Computed values

Formula  Symmetry  Case  Functional  Remark  Result
low-temperature GeS2  No. 43  self-trapped electron polaron  r²SCAN+rVV10  -  polaron binding energy 0.39 eV; level position below the CBM 1.42 eV; lattice deformation energy 1.03 eV
BiTlTe2  No. 166  self-trapped hole (STH)  r²SCAN+rVV10  no self-trapped carrier was found  polaron binding energy 0.00 eV
Sr3Ga4O9  P-1  self-trapped hole  r²SCAN  -  polaron binding energy 1.07 eV; energy level above the valence band maximum 2.32 eV; lattice deformation energy 1.25 eV; hopping barrier 0.47 eV
CaS2C2N2  No. 15  self-trapped electron polaron  r²SCAN  -  polaron binding energy 0.67 eV; level position below the CBM 2.56 eV; lattice deformation energy 1.89 eV; hopping barrier 0.67 eV
RhF3  No. 167  self-trapped electron polaron  r²SCAN  -  polaron binding energy 0.02 eV; level position below the CBM 0.29 eV; lattice deformation energy 0.27 eV; hopping barrier 0.02 eV
LiBO2  No. 122  self-trapped electron polaron  r²SCAN  no self-trapped carrier was found  polaron binding energy 0.00 eV
Y2Te3  R-3m  self-trapped hole  r²SCAN+rVV10  no self-trapped carrier was found  polaron binding energy 0.00 eV
K4Nb8SiO34P4  No. 115  self-trapped hole (STH)  r²SCAN  By its imaginary polar vibration the perfect crystal would distort at 0 K, and these numbers are for the undistorted form  polaron binding energy 1.31 eV; energy level above the valence band maximum 2.73 eV; lattice deformation energy 1.39 eV; hopping barrier 0.68 eV
ZnGa2GeN4  I-42m  self-trapped electron  r²SCAN  no self-trapped carrier was found  polaron binding energy 0.00 eV
dolomite-type BaTiB2O6  No. 148  self-trapped electron polaron  r²SCAN  The perfect crystal gains by a distortion that a defect or a carrier set off in another calculation, so it is probably unstable at 0 K, and these numbers are for the undistorted form  polaron binding energy 0.65 eV; level position below the CBM 1.53 eV; lattice deformation energy 0.88 eV; hopping barrier 0.16 eV
ZrCaGeO5  No. 2  self-trapped hole (STH)  r²SCAN  -  polaron binding energy 1.11 eV; energy level above the valence band maximum 2.61 eV; lattice deformation energy 1.50 eV; hopping barrier 0.56 eV
Al2BeSiN4  No. 121  self-trapped hole (STH)  r²SCAN  -  polaron binding energy 0.34 eV; energy level above the valence band maximum 1.44 eV; lattice deformation energy 1.10 eV; hopping barrier 0.24 eV